Crystal  Symmetry  Theory  Result
Sr5Ge2Sb2  Cmce  r2SCAN+rVV10  average Bader volume of Sr 22.0 Å^3; average Bader volume of Ge 42.6 Å^3; average Bader volume of Sb 54.6 Å^3
BaBiGaO4  P21/m  r²SCAN  average Bader volume of Ba 25.6 Å^3; average Bader volume of Bi 24.1 Å^3; average Bader volume of Ga 8.8 Å^3; average Bader volume of O 16.8 Å^3